Calculations on MnFeSn<sub>4</sub> [I422, #97] with r²SCAN yield an atomic volume of 20.0 Å³/atom. Calculations on Ba<sub>2</sub>(O<sub>2</sub>)F<sub>6</sub> [P-1, #2] with r²SCAN yield a magnetic moment per atom of 0.00 μ_B/atom. Calculations on (NH<sub>4</sub>)<sub>3</sub>(HSO<sub>4</sub>)(SO<sub>4</sub>) [C2, #5] with r2SCAN+rVV10 yield a computed minimum direct band gap of 5.70 eV. With r2SCAN+U, we obtain for NiAu2F8 [P21/c] a 3d orbital population per Ni atom (occupied states) of 8.1, an occupied Ni 3d band center relative to the valence band maximum of -2.09 eV, a 5d orbital population per Au atom (occupied states) of 8.6, an occupied Au 5d band center relative to the valence band maximum of -2.75 eV, a 2p orbital population per F atom (occupied states) of 5.6 and an occupied F 2p band center relative to the valence band maximum of -3.16 eV. Calculations on IrPSe [Pca2<sub>1</sub>, #29] with r²SCAN yield a second-order elastic constant C<sub>11</sub> of 406 GPa, a second-order elastic constant C<sub>12</sub> of 75.3 GPa, a second-order elastic constant C<sub>13</sub> of 75.6 GPa, a second-order elastic constant C<sub>22</sub> of 375 GPa, a second-order elastic constant C<sub>23</sub> of 73.8 GPa and a second-order elastic constant C<sub>33</sub> of 414 GPa. Calculations on BaMgSb<sub>2</sub> [P4/nmm, #129] with r2SCAN+rVV10 yield a first-neighbor distance r(Mg–Sb) of 2.87 angstrom, a shortest Sb–Sb distance of 3.21 angstrom and a first-neighbor distance r(Ba–Sb) of 3.58 angstrom. With r2SCAN+U, we obtain for Rb<sub>2</sub>CuMgF<sub>6</sub> [Pmmm, #47] a first-neighbor distance r(Cu–F) of 1.98 angstrom, a first-neighbor distance r(Mg–F) of 1.98 angstrom and a first-neighbor distance r(Rb–F) of 2.84 angstrom. With r²SCAN, we obtain for La4Pd3Ge [Pmm2] a PDOS(E<sub>F</sub>) of lanthanum 5d orbitals per eV per atom of La of 0.86, a PDOS(E<sub>F</sub>) of lanthanum 4f orbitals per eV per atom of La of 0.092, a PDOS(E<sub>F</sub>) of palladium 4d orbitals per eV per atom of Pd of 0.093, a PDOS(E<sub>F</sub>) of germanium 4s orbitals per eV per atom of Ge of 0.018 and a PDOS(E<sub>F</sub>) of germanium 4p orbitals per eV per atom of Ge of 0.27.